Calculated properties

Crystal & Space group & experimental value & Method & ρ [g/cm^3] & E$_{compound}$ − E$_{competing}$ phases [meV atom⁻¹] & Crystal binding energy relative to isolated atoms [eV atom⁻¹] \\
\hline
KSbTe$_{2}$ & #166 & - & r2SCAN+rVV10 & 4.93 & -12 & 2.79 \\
NaSbTe2 & R-3m & NaSbTe2 (cubic, Fm-3m): density 5.24 g/cm³ (calculated from lattice parameters; quenched, metastable) & r2SCAN+rVV10 & 5.36 & -30 & 2.77 \\